Computed values

1. interstitial hydrogen close to the interface of o-HfO$_2$(100) with amorphous SiO$_2$, amorphous SiO$_2$ layer, 1.0 Å away from interface 2, bonded to 1 oxygen when the charge is +1, and to 1 hafnium and 1 silicon when it is -1: DFT (r2SCAN) (remark: one site in one model; shallow levels aren't counted) stable charge with the Fermi level at the VBM of orthorhombic HfO2 1 e, stable charge with the Fermi level at the CBM of orthorhombic HfO2 -1 e